Computed values

Calculations on BRu3Zr (No. 221) with rev-vdW-DF2 yield an average volume per atom of 13.9 A^3/atom. With r2SCAN+rVV10, we obtain for CoNb2 (No. 140) (+1.5% biaxial strain in the (110) plane) an average volume per atom of 15.4 A^3/atom. With SevenNet-0 (machine-learned potential), we obtain for AsGa3PSb (No. 8) an average volume per atom of 24.4 A^3/atom. With r2SCAN meta-GGA, we obtain for Au2B2CLa (No. 139) an average volume per atom of 14.6 A^3/atom.